Calculated properties

| formula | system | theory | remark | transition-state energy (relative to the separated reactants) [eV] | activation barrier (from the adsorbed state) [eV] |
|---|---|---|---|---|---|
| clean (110) surface of tungsten | reaction [S]* + HfCpCl3 → Cl* + [S]Hf(C5H5)Cl2* (HfCpCl3 = trichloro(cyclopentadienyl)hafnium) at a full inhibitor layer of butanethiol (bound by BuSH → C4H9* + S* + ½ H2; 2.7 per nm²), 1.48 nm² periodic slab model | rev-vdW-DF2//r²SCAN+rVV10 | not checked against measurements; an unconfirmed saddle; the top may be a constrained point on the way into the layer | 0.10 | 0.78 |